Simulation summary

RuAgCu<sub>2</sub> intermetallic (space group P2/m) | GGA-PBEsol | crystal density 10.44 g/cc | mean nearest-neighbor separation 2.541 Å | a-axis length 4.669 Å | lattice constant b 2.541 Å | c lattice constant 4.864 Å | cell angle beta (conventional cell) 112.1 degrees
Rb<sub>3</sub>Nb<sub>2</sub>S<sub>11</sub> (rubidium niobium sulfide) (space group C2/c) | GGA-PBEsol | crystal density 3.014 g/cc | mean nearest-neighbor separation 2.352 Å | a-axis length 35.77 Å | lattice constant b 8.038 Å | c lattice constant 12.34 Å | cell angle beta (conventional cell) 99.02 degrees
LiNbRhTl intermetallic (space group F-43m) | GGA-PBEsol | crystal density 10.70 g/cc | mean nearest-neighbor separation 2.738 Å | a-axis length 6.323 Å | avg. NN distance at the Nb site (8 neighbors) 2.738 Å
Mg2Sc3GaO8 (space group R-3m) | r2SCAN meta-GGA | crystal density 3.897 g/cc | mean nearest-neighbor separation 2.023 Å | a-axis length 6.170 Å | c lattice constant 14.78 Å | avg. NN distance at the Sc site (6 neighbors) 2.108 Å
Na<sub>2</sub>Li<sub>2</sub>RhO<sub>4</sub> (sodium lithium rhodium oxide) (space group C2/m) | r2SCAN meta-GGA | crystal density 3.810 g/cc | mean nearest-neighbor separation 2.002 Å | a-axis length 10.56 Å | lattice constant b 3.134 Å | c lattice constant 7.621 Å | cell angle beta (conventional cell) 128.4 degrees
Sc<sub>8</sub>Ru<sub>2</sub>LiZn intermetallic (space group I4/mmm) | GGA-PBEsol | crystal density 4.449 g/cc | mean nearest-neighbor separation 2.791 Å | a-axis length 4.563 Å | c lattice constant 22.74 Å | avg. NN distance at the Li site (8 neighbors) 2.851 Å
FeHfF<sub>6</sub> (iron hafnium fluoride) (space group R-3) | GGA-PBEsol | crystal density 4.435 g/cc | mean nearest-neighbor separation 1.996 Å | a-axis length 5.690 Å | c lattice constant 13.95 Å | avg. NN distance at the Fe site (6 neighbors) 2.040 Å; vs experiment: c = 14.03 Å (LiSbF6 type, low-temperature form, at or below 258 K)
Pt5Ni2Si2Ge2 (space group P3m1) | r2SCAN meta-GGA | crystal density 12.80 g/cc | mean nearest-neighbor separation 2.420 Å | a-axis length 3.890 Å | c lattice constant 12.81 Å | average distance from the Pt site to its first coordination shell 2.813 Å
CeSeF (space group P6<sub>3</sub>/mmc) | GGA-PBEsol | crystal density 6.789 g/cc | mean nearest-neighbor separation 2.610 Å | a-axis length 4.096 Å | c lattice constant 8.017 Å | avg. NN distance at the Se site (12 neighbors) 3.100 Å
Hg<sub>5</sub>Cd<sub>2</sub>Te<sub>7</sub> (mercury cadmium telluride) (space group R-3m) | r2SCAN meta-GGA | crystal density 8.881 g/cc | mean nearest-neighbor separation 3.039 Å | a-axis length 4.308 Å | c lattice constant 74.02 Å | avg. NN distance at the Cd site (6 neighbors) 3.037 Å
Cs2ScAgCl6 (space group Fm-3m) | HSE06 hybrid DFT | crystal density 3.566 g/cc | mean nearest-neighbor separation 2.774 Å | a-axis length 10.55 Å | average distance from the Cl site to its first coordination shell 2.498 Å; vs experiment: a = 10.452 Å (elpasolite (cubic K2NaAlF6 type), powder X-ray diffraction)
WCo<sub>3</sub> intermetallic (space group R-3m) | r2SCAN meta-GGA | crystal density 13.18 g/cc | mean nearest-neighbor separation 2.480 Å | a-axis length 5.051 Å | c lattice constant 18.50 Å | avg. NN distance at the W site (12 neighbors) 2.532 Å
Ge<sub>2</sub>SnSSe<sub>2</sub> (space group C2), ordered, space group C2, 56% unlike pairs | r2SCAN meta-GGA | crystal density 5.174 g/cc | mean nearest-neighbor separation 2.588 Å | a-axis length 6.916 Å | lattice constant b 13.06 Å | c lattice constant 6.942 Å | cell angle beta (conventional cell) 111.7 degrees
LaRh<sub>2</sub>Si<sub>2</sub> (lanthanum rhodium silicide) (space group I4/mmm) | GGA-PBEsol | crystal density 7.758 g/cc | mean nearest-neighbor separation 2.552 Å | a-axis length 4.088 Å | c lattice constant 10.27 Å | avg. NN distance at the La site (16 neighbors) 3.229 Å
K2PbMnV2O8 (space group P-3m1) | HSE06 hybrid DFT | crystal density 4.654 g/cc | mean nearest-neighbor separation 1.918 Å | a-axis length 5.700 Å | c lattice constant 7.231 Å | avg. NN distance at the Pb site (6 neighbors) 2.761 Å
Mn<sub>4</sub>VFeSi<sub>2</sub>N<sub>2</sub> (space group I422) | GGA-PBEsol (remark: doubtful) | crystal density 6.668 g/cc | mean nearest-neighbor separation 1.984 Å | a-axis length 5.164 Å | c lattice constant 7.670 Å | avg. NN distance at the Si site (8 neighbors) 2.470 Å
Co5Ru4Ni (space group P3m1) | GGA-PBEsol | crystal density 10.78 g/cc | mean nearest-neighbor separation 2.475 Å | a-axis length 2.595 Å | c lattice constant 20.02 Å | avg. NN distance at the Ru site (12 neighbors) 2.567 Å
Ba2BiNbO6 (space group I4/m) | HSE06 hybrid DFT | crystal density 7.154 g/cc | mean nearest-neighbor separation 2.178 Å | a-axis length 6.011 Å | c lattice constant 8.641 Å | avg. NN distance at the Bi site (6 neighbors) 2.336 Å
PbSi<sub>6</sub>C<sub>3</sub>Ge<sub>4</sub> (space group Imm2) | r2SCAN meta-GGA | crystal density 4.668 g/cc | mean nearest-neighbor separation 2.142 Å | a-axis length 3.289 Å | lattice constant b 3.548 Å | c lattice constant 42.81 Å | avg. NN distance at the Pb site (2 neighbors) 2.432 Å
LiRhCo<sub>2</sub>C (lithium rhodium cobalt carbide) (space group P4/mmm) | GGA-PBEsol | crystal density 7.355 g/cc | mean nearest-neighbor separation 2.028 Å | a-axis length 3.697 Å | c lattice constant 3.960 Å | avg. NN distance at the Li site (12 neighbors) 2.677 Å
AgFeRh4Al2 (space group P4/mmm) | r2SCAN meta-GGA | crystal density 9.415 g/cc | mean nearest-neighbor separation 2.597 Å | a-axis length 4.239 Å | c lattice constant 6.177 Å | avg. NN distance at the Ag site (8 neighbors) 2.677 Å
Cu<sub>2</sub>Zn<sub>3</sub>Ga<sub>3</sub> intermetallic (space group R32) | GGA-PBEsol | crystal density 7.765 g/cc | mean nearest-neighbor separation 2.493 Å | a-axis length 6.859 Å | c lattice constant 8.383 Å | avg. NN distance at the Cu site (12 neighbors) 2.710 Å
NbW2S4Se2 (space group P-3m1) | r²SCAN+rVV10 | crystal density 7.108 g/cc | mean nearest-neighbor separation 2.464 Å | a-axis length 3.310 Å | c lattice constant 18.39 Å | avg. NN distance at the Nb site (6 neighbors) 2.465 Å
Cd<sub>2</sub>Sn<sub>2</sub>Se<sub>3</sub>Te (space group Amm2) | r²SCAN+rVV10 | crystal density 6.464 g/cc | mean nearest-neighbor separation 2.786 Å | a-axis length 8.464 Å | lattice constant b 4.112 Å | c lattice constant 12.20 Å | avg. NN distance at the Cd site (5 neighbors) 2.927 Å
ZrMoSi<sub>2</sub>C<sub>4</sub> (space group P3m1), ordered, space group P3m1, 10% unlike pairs | r2SCAN meta-GGA | crystal density 4.878 g/cc | mean nearest-neighbor separation 1.944 Å | a-axis length 3.232 Å | c lattice constant 21.93 Å
AgPd2Zn (space group Fm-3m) | r2SCAN meta-GGA | crystal density 10.65 g/cc | mean nearest-neighbor separation 2.694 Å | a-axis length 6.222 Å | avg. NN distance at the Ag site (8 neighbors) 2.694 Å
Pb<sub>2</sub>CdNSb (space group P4/mmm) | r2SCAN meta-GGA | crystal density 9.095 g/cc | mean nearest-neighbor separation 2.605 Å | a-axis length 5.297 Å
Co<sub>6</sub>Pd<sub>5</sub>Ni intermetallic (space group Immm) | r2SCAN meta-GGA | crystal density 10.18 g/cc | mean nearest-neighbor separation 2.569 Å | a-axis length 3.529 Å | lattice constant b 7.531 Å | c lattice constant 11.59 Å | avg. NN distance at the Co site (12 neighbors) 2.632 Å
HfSnPt2S8 (space group C2/c) | r2SCAN meta-GGA | crystal density 6.027 g/cc | mean nearest-neighbor separation 2.429 Å | a-axis length 12.77 Å | lattice constant b 7.030 Å | c lattice constant 12.29 Å | cell angle beta (conventional cell) 109.4 degrees
Mg<sub>5</sub>Y<sub>3</sub> intermetallic (space group I4/mmm) | r2SCAN meta-GGA | crystal density 3.076 g/cc | mean nearest-neighbor separation 3.196 Å | a-axis length 5.246 Å | c lattice constant 15.23 Å | average distance from the Y site to its first coordination shell 3.424 Å
FeCo3B2 (space group Fmm2) | r2SCAN meta-GGA | crystal density 8.053 g/cc | mean nearest-neighbor separation 2.115 Å | a-axis length 4.139 Å | lattice constant b 7.204 Å | c lattice constant 7.034 Å | avg. NN distance at the Fe site (15 neighbors) 2.468 Å
V<sub>2</sub>MnS<sub>4</sub>Se<sub>2</sub> (space group P3m1) | rev-vdW-DF2 | crystal density 4.537 g/cc | mean nearest-neighbor separation 2.368 Å | a-axis length 3.178 Å | c lattice constant 18.54 Å | avg. NN distance at the Mn site (6 neighbors) 2.397 Å